Calculated properties

the Σ49 (9-14)[11-2] symmetric tilt grain boundary in fcc Rh by PBEsol + Landauer transport (remark: the same calculation in r2SCAN missed its lab check) -> resistance–area product (RA) 0.425 fΩ m², mean reflection coefficient for electrons 49.9 %, G/A (Landauer) 1.173 ×10¹⁵ S/m²